Simulation summary

single Al adatom on monolayer h-BN; r2SCAN+rVV10; distance to the nearest B atom (at the easiest hop's saddle): 2.97 Å; height above the clean surface's outermost atom (at the easiest hop's saddle): 2.87 Å; Bader charge (at the easiest hop's saddle): 0.07 e; magnitude of its Hirshfeld spin moment (at the easiest hop's saddle): 0.81 μB